DFT results

| Formula | Functional | Remark | Result |
|---|---|---|---|
| cubic Rb2SnCl6(110)/cubic AlAs(110) interface | r²SCAN+rVV10 | - | work of interfacial separation 0.564 J/m²; shortest interfacial contact distance 2.18 Å; interfacial dipole -0.267 eV |
| Fm-3m Rh(111) on Fddd TiSi2(111) | r²SCAN+rVV10 | - | work of interfacial separation 4.49 J/m²; shortest interfacial contact distance 2.20 Å; contact potential 0.606 eV |
| orthorhombic Zr3AlN(010)/hexagonal Mg(0001) interface | r²SCAN+rVV10 | - | work of interfacial separation 2.24 J/m²; shortest interfacial contact distance 2.94 Å; contact potential 0.160 eV |
| I4/mmm SnF4(001) on Pnma SrHfO3(010) | r²SCAN+rVV10 | - | work of interfacial separation 0.673 J/m²; shortest interfacial contact distance 2.27 Å; interfacial dipole 1.41 eV |
| hexagonal GaS(0001)/cubic Li2S(111) interface | r²SCAN+rVV10 | - | work of interfacial separation 0.234 J/m²; shortest interfacial contact distance 2.82 Å; interfacial dipole 0.0367 eV |
| R-3m LiCoO2(0001) on I4/mmm Ca4Bi2O(001) | r²SCAN+rVV10 | - | work of interfacial separation 1.02 J/m²; shortest interfacial contact distance 2.39 Å; interfacial dipole -3.69 eV |
| cubic SrO(100)/cubic Cu2O(110) interface | r²SCAN+rVV10 | - | work of interfacial separation 1.45 J/m²; shortest interfacial contact distance 1.84 Å; interfacial dipole -1.87 eV |
| cubic CdTe(110)/cubic ZnS(110) interface | r²SCAN+rVV10 | - | work of interfacial separation 0.264 J/m²; shortest interfacial contact distance 2.67 Å; interfacial dipole -0.321 eV |
| tetragonal Sn(100)/hexagonal AlB2(0001) interface, fit 2 | r²SCAN+rVV10 | - | work of interfacial separation 1.31 J/m²; shortest interfacial contact distance 2.46 Å; contact potential -1.96 eV |
| P63/mmc LaSeF(0001) on R3m Sb2TeSe2(0001) | r²SCAN+rVV10 | - | work of interfacial separation 0.223 J/m²; shortest interfacial contact distance 3.23 Å |
| cubic VTc(111)/cubic ErMg(110) interface, fit 2 | r²SCAN+rVV10 | - | work of interfacial separation 3.53 J/m²; shortest interfacial contact distance 2.52 Å; contact potential 0.374 eV |
| cubic CdS(110)/tetragonal LaCuOSe(100) interface, fit 2 | r²SCAN+rVV10 | - | work of interfacial separation 0.634 J/m²; shortest interfacial contact distance 2.40 Å; interfacial dipole 1.02 eV |
| tetragonal GeO2(100)/tetragonal LaCuOS(001) interface | r²SCAN+rVV10 | - | work of interfacial separation 0.583 J/m²; shortest interfacial contact distance 2.06 Å; interfacial dipole 0.716 eV |
| hexagonal YSF(0001)/trigonal BaZnO2(10-10) interface | r²SCAN+rVV10 | - | work of interfacial separation 1.70 J/m²; shortest interfacial contact distance 2.11 Å; interfacial dipole 3.68 eV |
| tetragonal Bi2O2Te(103)/cubic VFeSb(110) interface | r²SCAN+rVV10 | - | work of interfacial separation 1.87 J/m²; shortest interfacial contact distance 1.78 Å; interfacial dipole 0.323 eV |
| orthorhombic MoP2(010)/rhombohedral BaTiF6(11-20) interface | r²SCAN+rVV10 | this method failed a lab check: work of separation | work of interfacial separation 0.217 J/m² |
| R32 Ni3Se2(10-11) on Pmmn Cu3Al(021) | r²SCAN+rVV10 | - | work of interfacial separation 1.61 J/m²; shortest interfacial contact distance 2.34 Å; contact potential -0.111 eV |
| cubic BeS(100)/cubic ZnS(100) interface, fit 2 | r²SCAN+rVV10 | - | work of interfacial separation 1.46 J/m²; shortest interfacial contact distance 2.04 Å; interfacial dipole 0.0963 eV |
| cubic YRh2(110)/monoclinic Ba2TiO4(10-1) interface | r²SCAN+rVV10 | this method failed a lab check: work of separation | work of interfacial separation 1.66 J/m² |
| cubic NdMg2(110)/cubic Cu(110) interface | r²SCAN+rVV10 | - | work of interfacial separation 2.77 J/m²; shortest interfacial contact distance 2.51 Å; contact potential -1.30 eV |
| Pb(001)/MoN(10−10) (δ-MoN type) | r²SCAN+rVV10 | - | work of separation (WoS) 0.900 J/m²; work of adhesion (capped at twice the metal surface energy) 0.901 J/m²; wetting angle 21.4 °; separation between the metal and substrate slabs 2.18 Å |
| cubic RuAl(110)/tetragonal Bi2O2Te(103) interface | r²SCAN+rVV10 | this method failed a lab check: work of separation | work of interfacial separation 2.11 J/m² |
| cubic MgAl2O4(110)/monoclinic Ca3WO6(10-1) interface | r²SCAN+rVV10 | - | work of interfacial separation 2.40 J/m²; shortest interfacial contact distance 1.86 Å; interfacial dipole 1.04 eV |
| hexagonal LiPd(10-11)/trigonal BaSb2O6(10-11) interface | r²SCAN+rVV10 | this method failed a lab check: work of separation | work of interfacial separation 1.92 J/m² |